Calculated properties

1. gallium zinc oxide (amorphous, 1 Ga per 1 Zn), O atom (bonded to 2 Ga and 1 Zn at 1.88 to 1.92 Å), defect-free quenched configuration #6: HSE06 on r²SCAN geometries (remark: such values missed their lab check; a learned potential made the glass) nuclear quadrupole coupling constant C_Q of ¹⁷O 3.81 MHz
2. gallium zinc oxide (amorphous, 5 Ga per 1 Zn), O atom (bonded to 2 Ga and 1 Zn; 3.47 Å from the defect) at interstitial H (charge +1; as a hydroxyl; nearest metals Ga at 2.4 Å, Ga at 2.4 Å, Ga at 2.6 Å, Zn at 2.7 Å and Zn at 3.1 Å): r2SCAN (remark: such values missed their lab check; a learned potential made the glass) nuclear quadrupole coupling constant C_Q of ¹⁷O 5.21 MHz, asymmetry parameter η of the electric field gradient tensor 0.70
3. a-In–Ga–Zn–O with cation ratio In:Ga:Zn = 4:1:1, O atom (neighbours Zn at 1.94 Å (which has 3 O), In at 2.14 Å (6 O), In at 2.14 Å (6 O); 2.99 Å from the defect) at an O vacancy with one H 2.9 Å away (charge -1; as H on metal; the missing O was bonded to 3 In and 1 Zn; the metals nearest to the vacant site are In at 1.9 Å, In at 2.1 Å, Zn at 2.2 Å, In at 2.2 Å and In at 3.6 Å): r2SCAN (remark: such values missed their lab check; a learned potential made the glass; it may ionize in a larger cell; metals trap two of the electrons, and in HSE06 such forms are almost never as stable as charge +1) nuclear quadrupole coupling constant C_Q of ¹⁷O 3.02 MHz, asymmetry parameter η of the electric field gradient tensor 0.70
4. gallium zinc oxide (amorphous, 2 Ga per 1 Zn), O atom (bonded to 2 Ga and 1 Zn; 2.77 Å from the defect) at an O vacancy (charge 0; the missing O was bonded to 2 Ga and 1 Zn; nearest metals Ga at 1.7 Å, Zn at 1.7 Å, Ga at 2.4 Å, Ga at 3.2 Å and Ga at 3.5 Å): HSE06 on r²SCAN geometries (remark: such values missed their lab check; a learned potential made the glass; the sign means little, as η is near 1) nuclear quadrupole coupling constant C_Q of ¹⁷O 5.59 MHz
5. indium zinc oxide (amorphous, 1 In per 1 Zn), O atom (bonded to 2 In and 1 Zn; 2.89 Å from the defect) at an O vacancy holding two H (charge +2; as one H on metal and a hydroxyl; the missing O was bonded to 3 In; nearest metals In at 1.9 Å, In at 2.3 Å, In at 2.7 Å, Zn at 3.3 Å and Zn at 3.4 Å): r2SCAN (remark: such values missed their lab check; a learned potential made the glass; includes a lasting rearrangement of the glass) nuclear quadrupole coupling constant C_Q of ¹⁷O 4.96 MHz, asymmetry parameter η of the electric field gradient tensor 0.18
6. amorphous In-Ga oxide (In:Ga = 1:5), O atom (bonded to 3 Ga; 3.19 Å from the defect) at an O vacancy (charge +2; the missing O was bonded to 3 Ga; nearest metals Ga at 1.6 Å, Ga at 2.0 Å, Ga at 2.1 Å, In at 2.9 Å and Ga at 3.6 Å): LAK on r²SCAN geometries (remark: such values missed their lab check; a learned potential made the glass) nuclear quadrupole coupling constant C_Q of ¹⁷O 5.67 MHz
7. indium zinc oxide (amorphous, 1 In per 2 Zn), O atom (bonded to 1 In and 3 Zn; 3.79 Å from the defect) at interstitial H (charge -1; as H on metal; nearest metals In at 1.8 Å, Zn at 1.9 Å, Zn at 2.1 Å, In at 2.9 Å and In at 2.9 Å): HSE06 on r²SCAN geometries (remark: such values missed their lab check; a learned potential made the glass; usually not the lowest form at this charge) nuclear quadrupole coupling constant C_Q of ¹⁷O -2.98 MHz
8. indium zinc oxide (amorphous, 1 In per 3 Zn), O atom (bonded to 4 Zn; 3.95 Å from the defect) at interstitial H (charge -1; as H on metal; nearest metals Zn at 1.6 Å, Zn at 1.7 Å, Zn at 2.0 Å, Zn at 2.6 Å and Zn at 3.4 Å): HSE06 on r²SCAN geometries (remark: such values missed their lab check; a learned potential made the glass; usually not the lowest form at this charge) nuclear quadrupole coupling constant C_Q of ¹⁷O -1.93 MHz
9. a-InGaZnO$_4$ model prepared by cooling at 3 K/ps, O atom (bonded to 1 In, 1 Ga and 1 Zn; 2.60 Å from the defect) at an O vacancy holding one H (charge +1; as H on metal; the missing O was bonded to 1 In, 1 Ga and 1 Zn; nearest metals Zn at 1.8 Å, In at 2.0 Å, Ga at 2.5 Å, Ga at 3.3 Å and In at 3.7 Å): HSE06 on r²SCAN geometries (remark: such values missed their lab check; a learned potential made the glass) nuclear quadrupole coupling constant C_Q of ¹⁷O 3.77 MHz
10. a-In–Ga–Zn–O with cation ratio In:Ga:Zn = 3:1:2, O atom (bonded to 1 In, 1 Ga and 2 Zn; 3.87 Å from the defect) at interstitial H (charge -1; as H on metal; nearest metals Ga at 1.7 Å, In at 1.9 Å, In at 2.3 Å, Zn at 3.2 Å and Ga at 3.5 Å): LAK on r²SCAN geometries (remark: such values missed their lab check; a learned potential made the glass; usually not the lowest form at this charge) nuclear quadrupole coupling constant C_Q of ¹⁷O 2.02 MHz
11. indium gallium oxide (amorphous, 1 In per 2 Ga), O atom (bonded to 3 Ga at 1.84 to 1.98 Å), defect-free quenched configuration #7: HSE06 on r²SCAN geometries (remark: such values missed their lab check; a learned potential made the glass) nuclear quadrupole coupling constant C_Q of ¹⁷O 5.41 MHz
12. amorphous In-Ga-Zn oxide (In:Ga:Zn = 2:3:1), O atom (bonded to 1 In and 2 Ga at 1.88 to 2.15 Å), defect-free, quenched sample 8: r2SCAN (remark: such values missed their lab check; a learned potential made the glass) nuclear quadrupole coupling constant C_Q of ¹⁷O 5.46 MHz, asymmetry parameter η of the electric field gradient tensor 0.15
13. indium gallium oxide (amorphous, 2 In per 1 Ga), O atom (bonded to 3 In and 1 Ga at 1.91 to 2.30 Å), defect-free quenched configuration #6: HSE06 on r²SCAN geometries (remark: such values missed their lab check; a learned potential made the glass) nuclear quadrupole coupling constant C_Q of ¹⁷O -2.32 MHz
14. a-In–Ga–Zn–O with cation ratio In:Ga:Zn = 1:3:6, O atom (bonded to 1 In, 2 Ga and 1 Zn; to 1 In, 1 Ga and 2 Zn without the defect; 3.72 Å from the defect) at an O vacancy (charge +2; the missing O was bonded to 2 Ga and 1 Zn; nearest metals Ga at 2.0 Å, Zn at 2.5 Å, Zn at 3.1 Å, Ga at 3.2 Å and Zn at 3.4 Å): LAK on r²SCAN geometries (remark: such values missed their lab check; a learned potential made the glass; includes a lasting rearrangement of the glass) nuclear quadrupole coupling constant C_Q of ¹⁷O 2.46 MHz
15. a-In–Ga–Zn–O with cation ratio In:Ga:Zn = 5:1:6, O atom (bonded to 1 In and 3 Zn; 3.92 Å from the defect) at an O vacancy holding two H (charge 0; as two H on metals; the missing O was bonded to 1 In and 2 Zn; nearest metals Zn at 1.9 Å, In at 2.1 Å, Zn at 2.1 Å, Zn at 2.8 Å and Zn at 3.0 Å): LAK on r²SCAN geometries (remark: such values missed their lab check; a learned potential made the glass; includes a lasting rearrangement of the glass) nuclear quadrupole coupling constant C_Q of ¹⁷O -1.83 MHz
16. amorphous In-Zn oxide (In:Zn = 1:5), O atom (bonded to 2 In and 2 Zn at 1.98 to 2.21 Å), defect-free, quenched sample 5: HSE06 on r²SCAN geometries (remark: such values missed their lab check; a learned potential made the glass) nuclear quadrupole coupling constant C_Q of ¹⁷O 1.97 MHz
17. Ga$_2$O$_3$ in the amorphous phase, O atom (bonded to 3 Ga; 2.87 Å from the defect) at interstitial H (charge -1; as H on metal; nearest metals Ga at 1.5 Å, Ga at 2.5 Å, Ga at 2.8 Å, Ga at 3.0 Å and Ga at 3.2 Å): r2SCAN (remark: such values missed their lab check; a learned potential made the glass; usually not the lowest form at this charge; includes a lasting rearrangement of the glass; the sign means little, as η is near 1) nuclear quadrupole coupling constant C_Q of ¹⁷O -3.42 MHz, asymmetry parameter η of the electric field gradient tensor 0.99
18. amorphous In-Ga-Zn oxide (In:Ga:Zn = 3:2:1), O atom (bonded to 1 In and 2 Ga; to 2 In and 1 Ga without the defect; 2.46 Å from the defect) at an O vacancy holding two H (charge 0; as two H on metals; the missing O was bonded to 2 In and 2 Ga; nearest metals Ga at 1.6 Å, Ga at 1.9 Å, In at 2.9 Å, In at 3.4 Å and In at 3.5 Å): HSE06 on r²SCAN geometries (remark: such values missed their lab check; a learned potential made the glass; includes a lasting rearrangement of the glass) nuclear quadrupole coupling constant C_Q of ¹⁷O 4.93 MHz
19. a-In–Ga–Zn–O with cation ratio In:Ga:Zn = 1:1:2, O atom (bonded to 2 In and 2 Zn; 2.97 Å from the defect) at an O vacancy holding one H (charge -1; as H on metal; the missing O was bonded to 1 In, 1 Ga and 2 Zn; nearest metals In at 1.7 Å, Zn at 2.1 Å, Zn at 2.2 Å, Ga at 2.6 Å and Ga at 3.5 Å): HSE06 on r²SCAN geometries (remark: such values missed their lab check; a learned potential made the glass; metals trap two of the electrons, and in HSE06 such forms are almost never as stable as charge +1) nuclear quadrupole coupling constant C_Q of ¹⁷O 2.00 MHz
20. a-In–Ga–Zn–O with cation ratio In:Ga:Zn = 1:3:2, O atom (bonded to 1 In, 2 Ga and 1 Zn; 3.97 Å from the defect) at interstitial H (charge -1; as a hydroxyl; nearest metals Zn at 2.4 Å, Ga at 2.4 Å, In at 2.7 Å, Zn at 2.8 Å and Zn at 2.8 Å): HSE06 on r²SCAN geometries (remark: such values missed their lab check; a learned potential made the glass; metals trap two of the electrons, and in HSE06 such forms are almost never as stable as charge +1) nuclear quadrupole coupling constant C_Q of ¹⁷O -2.20 MHz
21. a-In–Ga–Zn–O with cation ratio In:Ga:Zn = 1:4:1, O atom (bonded to 1 In and 3 Ga at 1.86 to 2.51 Å), defect-free quenched configuration #3: r2SCAN (remark: such values missed their lab check; a learned potential made the glass; the sign means little, as η is near 1) nuclear quadrupole coupling constant C_Q of ¹⁷O 2.60 MHz, asymmetry parameter η of the electric field gradient tensor 0.90
22. a-In–Ga–Zn–O with cation ratio In:Ga:Zn = 3:1:1, O atom (bonded to 1 In and 2 Zn; 2.91 Å from the defect) at an O vacancy (charge +2; the missing O was bonded to 3 In and 1 Zn; nearest metals Zn at 2.1 Å, In at 2.3 Å, In at 2.4 Å, In at 2.6 Å and Ga at 3.8 Å): LAK on r²SCAN geometries (remark: such values missed their lab check; a learned potential made the glass) nuclear quadrupole coupling constant C_Q of ¹⁷O 4.12 MHz
23. indium zinc oxide (amorphous, 2 In per 1 Zn), O atom (bonded to 4 In; 3.10 Å from the defect) at an O vacancy (charge +2; the missing O was bonded to 3 In; nearest metals In at 2.0 Å, In at 2.3 Å, Zn at 3.3 Å, In at 3.3 Å and In at 3.6 Å): HSE06 on r²SCAN geometries (remark: such values missed their lab check; a learned potential made the glass; the structure isn't a minimum in HSE06; includes a lasting rearrangement of the glass) nuclear quadrupole coupling constant C_Q of ¹⁷O -2.19 MHz
24. indium gallium oxide (amorphous, 1 In per 1 Ga), O atom (bonded to 2 Ga; 3.19 Å from the defect) at interstitial H (charge -1; as a hydroxyl; nearest metals Ga at 2.6 Å, In at 2.6 Å, In at 2.6 Å, Ga at 3.1 Å and In at 3.2 Å): LAK on r²SCAN geometries (remark: such values missed their lab check; a learned potential made the glass; it may ionize in a larger cell; metals trap two of the electrons, and in HSE06 such forms are almost never as stable as charge +1; includes a lasting rearrangement of the glass) nuclear quadrupole coupling constant C_Q of ¹⁷O -4.48 MHz